First-principles data

PBEsol+DMFT gives the FeCoPt (100) surface [#107] (6.7 Å thick film) a largest screened d-shell local moment in the paramagnetic phase of 2.711 μ_B and a maximum equal-time d-shell moment of 2.889 μ_B.
PBEsol+DMFT predicts that FeCoSi [#164] has a largest screened d-shell local moment in the paramagnetic phase of 2.334 μ_B and a maximum equal-time d-shell moment of 2.582 μ_B.
PBEsol+DMFT predicts that Co5Ag2Cu [#156] has a largest screened d-shell local moment in the paramagnetic phase of 1.390 μ_B and a maximum equal-time d-shell moment of 1.793 μ_B.
PBEsol+DMFT gives CsCl-type CoSi [#221] a largest screened d-shell local moment in the paramagnetic phase of 0.258 μ_B and a maximum equal-time d-shell moment of 1.314 μ_B.
PBEsol+DMFT predicts that delafossite PdCoO2 [#166] has a largest screened d-shell local moment in the paramagnetic phase of 0.094 μ_B and a maximum equal-time d-shell moment of 1.029 μ_B.
PBEsol+DMFT predicts that nitrogen substituting for carbon (site 1 of 6) in TiMoSiC3 [#156] (1 in every 18 substituted) has a largest screened d-shell local moment in the paramagnetic phase of 0.128 μ_B and a maximum equal-time d-shell moment of 1.747 μ_B.
PBEsol+DMFT predicts that Mg3HfMn2N6 [#12] (remark: not the ground state) has a largest screened d-shell local moment in the paramagnetic phase of 2.994 μ_B and a maximum equal-time d-shell moment of 3.234 μ_B.
PBEsol+DMFT gives Fe2Co3Pt2 [C2/m] a largest screened d-shell local moment in the paramagnetic phase of 2.103 μ_B and a maximum equal-time d-shell moment of 2.546 μ_B.
PBEsol+DMFT predicts that Mg11CrSi12O36 [#44] has a largest screened d-shell local moment in the paramagnetic phase of 3.878 μ_B and a maximum equal-time d-shell moment of 3.922 μ_B.
PBEsol+DMFT predicts that Ti8Al2C3N3 [P3m1] has a largest screened d-shell local moment in the paramagnetic phase of 0.103 μ_B and a maximum equal-time d-shell moment of 1.553 μ_B.
PBEsol+DMFT predicts that the FeCo2Ni2 (11-20) surface [#160] (3.7 Å thick film) has a largest screened d-shell local moment in the paramagnetic phase of 2.729 μ_B and a maximum equal-time d-shell moment of 2.887 μ_B.
PBEsol+DMFT gives Br substituting for B in Cr2B [I4/mcm] (1 in 8) a largest screened d-shell local moment in the paramagnetic phase of 0.292 μ_B and a maximum equal-time d-shell moment of 1.992 μ_B.
PBEsol+DMFT predicts that a neutral W vacancy (3-fold site) in TaNbW2C3 [R3m] (28-atom cell) has a largest screened d-shell local moment in the paramagnetic phase of 0.042 μ_B and a maximum equal-time d-shell moment of 1.694 μ_B.
PBEsol+DMFT predicts that bismuth substituting for rhodium in MgRhF6 [#148] (1 in every 4 substituted) has a largest screened d-shell local moment in the paramagnetic phase of 0.922 μ_B and a maximum equal-time d-shell moment of 1.336 μ_B.
PBEsol+DMFT gives SrTiNiAs2 [#119] a largest screened d-shell local moment in the paramagnetic phase of 0.090 μ_B, a maximum equal-time d-shell moment of 1.617 μ_B and a quasiparticle mass enhancement of 1.319.
PBEsol+DMFT gives CoNiInSb [#51] a largest screened d-shell local moment in the paramagnetic phase of 0.503 μ_B and a maximum equal-time d-shell moment of 1.441 μ_B.
PBEsol+DMFT gives the (10-10) surface of Fe3Al2Ge [P63/mmc] (4.2 Å film) a largest screened d-shell local moment in the paramagnetic phase of 2.050 μ_B and a maximum equal-time d-shell moment of 2.416 μ_B.
PBEsol+DMFT gives NiC2N2Se2 [#12] a largest screened d-shell local moment in the paramagnetic phase of 1.747 μ_B and a maximum equal-time d-shell moment of 1.834 μ_B.
PBEsol+DMFT gives a sheet of NiTa2F12 [P-1] (1 layer) a largest screened d-shell local moment in the paramagnetic phase of 1.927 μ_B and a maximum equal-time d-shell moment of 1.946 μ_B.
PBEsol+DMFT gives Pb substituting for Sn in Ag2MnSnS4 [I-4] (1 in 4) a largest screened d-shell local moment in the paramagnetic phase of 4.739 μ_B and a maximum equal-time d-shell moment of 4.768 μ_B.
PBEsol+DMFT gives tantalum substituting for niobium (site 8 of 8) in ordered NbAs0.375P0.625 [#25] (dopant: Ta, 12.5%) a largest screened d-shell local moment in the paramagnetic phase of 0.071 μ_B and a maximum equal-time d-shell moment of 1.724 μ_B.
PBEsol+DMFT gives Sc2Ni2GaSi [#12] a largest screened d-shell local moment in the paramagnetic phase of 0.057 μ_B, a maximum equal-time d-shell moment of 1.017 μ_B and a quasiparticle mass enhancement of 1.107.
PBEsol+DMFT predicts that platinum substituting for manganese in Sr3MnN3 [#63] (1 in every 4 substituted) has a largest screened d-shell local moment in the paramagnetic phase of 1.934 μ_B and a maximum equal-time d-shell moment of 2.389 μ_B.
PBEsol+DMFT gives a neutral fluorine-site vacancy in Rb2CdNiF6 [#225] (30-atom simulation cell) (remark: not the ground state) a largest screened d-shell local moment in the paramagnetic phase of 1.933 μ_B and a maximum equal-time d-shell moment of 1.950 μ_B.